{"compound": "Sr2TaN3", "space_group": "#15", "method": "HSE06 hybrid DFT", "computed least direct gap [eV]": 3.56, "computed band gap with spin-orbit coupling [eV]": 3.51}
{"compound": "Lu3Bi(BO3)4", "space_group": "#146", "method": "HSE06 hybrid DFT", "computed least direct gap [eV]": 5.50, "computed band gap with spin-orbit coupling [eV]": 4.57}
{"compound": "Sr2InGaO5", "space_group": "#46", "method": "HSEsol", "computed least direct gap [eV]": 3.06, "computed band gap with spin-orbit coupling [eV]": 3.05, "density [g/cm³]": 5.72, "energy above competing phases [meV/atom]": 0}
{"compound": "CsAsS3", "space_group": "#4", "method": "HSE06 hybrid DFT", "computed least direct gap [eV]": 2.87}